Calculated properties

Ba2OSe (Pmmn) / r²SCAN / ρ: 5.17 g/cm³ / E_coh: 4.91 eV/atom
AuBaAs (P6_3/mmc) / GGA-PBE / ρ: 8.06 g/cm³ / decomposition energy ΔEd (compound minus competing phases): -151 meV atom⁻¹ / E_coh: 3.59 eV/atom / N(EF): 0.054 per eV per atom
B2O3 (Cc) / r²SCAN / calculated electronic band gap: 7.2 eV [measured: B2O3 (amorphous): optical gap = 7.2 eV]
Hg3S2Cl2 (Cmcm) / r²SCAN / ρ: 6.40 g/cm³ / decomposition energy ΔEd (compound minus competing phases): 20 meV atom⁻¹ / E_coh: 1.94 eV/atom [measured: Hg3S2Cl2 (corderoite, I213): density = 6.827 g/cm³ (from X-ray cell)]
V2OsN (P63/mmc) / r²SCAN / enthalpy of formation: -0.8 eV/atom
Bi3Sm (Pm-3m) / r²SCAN+rVV10 / ρ: 10.75 g/cm³ / decomposition energy ΔEd (compound minus competing phases): 127 meV atom⁻¹ / N(EF): 0.60 per eV per atom
Ni2TlSe3 (P-6m2) / r²SCAN / ρ: 7.84 g/cm³ / decomposition energy ΔEd (compound minus competing phases): 68 meV atom⁻¹ / E_coh: 3.50 eV/atom / N(EF): 0.42 per eV per atom
Zn2AlSn5 (P-1) / r²SCAN / magnetic moment: 0.0 μ_B/atom